Calculated properties

Os2ThP2 in #154
functional: HSE06 hybrid DFT
calculated VBM–CBM gap: 0.65 eV

W2Si3As3S4 in P-6
functional: r2SCAN+D4
calculated VBM–CBM gap: 1.14 eV

chalcopyrite BeSiAs2
functional: DD-RSH-CAM with spin-orbit coupling
calculated VBM–CBM gap: 1.59 eV

La3Sb5Te12 in #160
functional: HSE06 hybrid DFT
calculated VBM–CBM gap: 0.65 eV